Calculated properties

crystal  space group  system  theory  remark  result
WC-type hafnium monosulfide  -  +2.4% biaxial strain in the (11-20) plane, other dimensions held  r2SCAN meta-GGA  -  density of states within about 0.2 eV of the Fermi level 0.064 states/eV per atom; energy relative to the unstrained cell 22.32 meV/atom; mean in-plane stress, positive in tension 8.257 GPa
Hf2GaC  R-3m  -  DFT (PBEsol)  -  density of states within about 0.2 eV of the Fermi level 0.279 states/eV per atom; mean Fermi velocity 6.294 10⁵ m/s
TaV2N3  P4/mmm  on the lattice of TaNb2N3  HSE06 hybrid DFT  -  density of states within about 0.2 eV of the Fermi level 0.297 states/eV per atom; spin polarisation near the Fermi level 0.22 %; largest spin moment on one atom 1.814 μB
tetragonal HfNbTi$_2$N$_4$  I4/mmm  -  DFT (PBEsol)  -  density of states within about 0.2 eV of the Fermi level 0.432 states/eV per atom; shear modulus (Hill average) 177.5 GPa; Young's modulus (Hill average) 445.1 GPa; elastic constant C11 652.2 GPa; elastic constant C12 128.3 GPa; elastic constant C13 120.1 GPa
Hf2NbSb  P4/mmm  -  rVV10  -  density of states within about 0.2 eV of the Fermi level 0.657 states/eV per atom; mean Fermi velocity 4.169 10⁵ m/s
tetragonal ZrAuCu  I4mm  -  DFT-LDA  -  density of states within about 0.2 eV of the Fermi level 0.528 states/eV per atom; mean Fermi velocity 2.449 10⁵ m/s
rhombohedral V$_2$In$_2$N  R$\bar{3}$m  -  r2SCAN meta-GGA  -  density of states within about 0.2 eV of the Fermi level 0.656 states/eV per atom
hexagonal La$_2$CuZnSi$_2$  P$\bar{6}$m2  -  WC  -  density of states within about 0.2 eV of the Fermi level 0.863 states/eV per atom
Mg2ZnAl6  C2/m  -  r2SCAN meta-GGA  -  density of states within about 0.2 eV of the Fermi level 0.326 states/eV per atom
tetragonal Zr$_2$RuIn  P4/mmm  -  TPSS  -  density of states within about 0.2 eV of the Fermi level 0.809 states/eV per atom; mean Fermi velocity 2.746 10⁵ m/s
tetragonal Zr$_6$WPt  I4/mmm  at 3 GPa  HSE06 hybrid DFT  -  density of states within about 0.2 eV of the Fermi level 0.751 states/eV per atom
cubic NbCu$_3$  Pm$\bar{3}$m  -  rSCAN  -  density of states within about 0.2 eV of the Fermi level 1.637 states/eV per atom; mean Fermi velocity 2.098 10⁵ m/s
orthorhombic Mn$_2$RhB$_2$  Cmmm  -  DFT (PBEsol)  -  density of states within about 0.2 eV of the Fermi level 0.787 states/eV per atom; spin polarisation near the Fermi level 23.31 %; largest spin moment on one atom 1.723 μB
monoclinic IrSnTe$_4$  C2/m  -  r²SCAN+SOC  -  density of states within about 0.2 eV of the Fermi level 0.394 states/eV per atom
PtZnGa  P-62m  -  r2SCAN meta-GGA  -  density of states within about 0.2 eV of the Fermi level 0.230 states/eV per atom
orthorhombic SnSi$_2$  Imma  -2.25% biaxial strain in the (001) plane  MS-B86bl  -  density of states within about 0.2 eV of the Fermi level 0.135 states/eV per atom
tetragonal WRu$_4$Al$_3$  P4/mmm  -  MS0  -  density of states within about 0.2 eV of the Fermi level 0.286 states/eV per atom
hexagonal YAuSi  P$\bar{6}$m2  -  r2SCAN meta-GGA  doubtful: it relaxed to a cell whose proportions differ from the given one's by over 8%  density of states within about 0.2 eV of the Fermi level 0.486 states/eV per atom; mean Fermi velocity 5.349 10⁵ m/s; shear modulus (Hill average) 50.19 GPa; Young's modulus (Hill average) 129.9 GPa; elastic constant C11 216.4 GPa; elastic constant C12 99.37 GPa
tetragonal CoAlGe  P4/nmm  +1% biaxial strain in the (110) plane  r2SCAN meta-GGA  -  density of states within about 0.2 eV of the Fermi level 0.334 states/eV per atom; spin polarisation near the Fermi level 19.14 %; largest spin moment on one atom 0.672 μB; energy relative to the unstrained cell 2.574 meV/atom; mean in-plane stress, positive in tension 2.845 GPa
monoclinic Li$_2$Al  C2/m  -  r2SCAN meta-GGA  -  density of states within about 0.2 eV of the Fermi level 0.287 states/eV per atom
D022 TaPd3  I4/mmm  +1.5% biaxial strain in the (001) plane  DFT (PBEsol)  -  density of states within about 0.2 eV of the Fermi level 0.368 states/eV per atom; mean Fermi velocity 5.204 10⁵ m/s; energy relative to the unstrained cell 6.983 meV/atom; mean in-plane stress, positive in tension 4.745 GPa
rhombohedral V$_6$Mo  R$\bar{3}$  +3% biaxial strain in the (0001) plane  DFT-LDA  -  density of states within about 0.2 eV of the Fermi level 1.500 states/eV per atom
SrPdAs  P63/mmc  on the lattice of SrPdP  optB88-vdW  -  density of states within about 0.2 eV of the Fermi level 0.615 states/eV per atom
Ir6Al2B  Fm-3m  -  r2SCAN meta-GGA  -  density of states within about 0.2 eV of the Fermi level 0.505 states/eV per atom
tetragonal ZnScZr$_2$  P4mm  -  AM05  -  density of states within about 0.2 eV of the Fermi level 1.121 states/eV per atom; mean Fermi velocity 2.017 10⁵ m/s
tetragonal NaBaNb$_2$O$_6$  P4/mmm  -  DFT-LDA  -  density of states within about 0.2 eV of the Fermi level 0.173 states/eV per atom
tetragonal ZrGaAl$_2$  I4/mmm  -  r2SCAN meta-GGA  -  density of states within about 0.2 eV of the Fermi level 0.291 states/eV per atom; mean Fermi velocity 7.164 10⁵ m/s; Drude plasma energy (mean over directions) 4.927 eV; Drude plasma energy (in the basal plane) 5.111 eV; Drude plasma energy (along c) 4.538 eV; resistivity times mean free path, ρλ (mean over directions) 15.73 10⁻¹⁶ Ω m²
rhombohedral Li$_2$B  R$\bar{3}$m  -  r²SCAN+D3(BJ)  -  density of states within about 0.2 eV of the Fermi level 0.241 states/eV per atom; Drude plasma energy (mean over directions) 5.251 eV; Drude plasma energy (in the basal plane) 5.965 eV; Drude plasma energy (along c) 3.398 eV; resistivity times mean free path, ρλ (mean over directions) 14.00 10⁻¹⁶ Ω m²; resistivity times mean free path, ρλ (in the basal plane) 11.09 10⁻¹⁶ Ω m²
famatinite Cu3SbS4  I-42m  +2% uniaxial strain along [100], other dimensions held  r2SCAN meta-GGA  -  density of states within about 0.2 eV of the Fermi level 0.169 states/eV per atom; energy relative to the unstrained cell 2.439 meV/atom; uniaxial stress, positive in tension 1.958 GPa
tetragonal PdIn$_2$  I4/mcm  -  r²SCAN+rVV10+SOC  doubtful  density of states within about 0.2 eV of the Fermi level 0.356 states/eV per atom
rhombohedral Nb$_2$AlC  R3m  -  HSE06 hybrid DFT  -  density of states within about 0.2 eV of the Fermi level 0.322 states/eV per atom; mean Fermi velocity 5.931 10⁵ m/s
SnSiGe2  P3m1  at 1.5 GPa  DFT (PBEsol)  -  density of states within about 0.2 eV of the Fermi level 0.111 states/eV per atom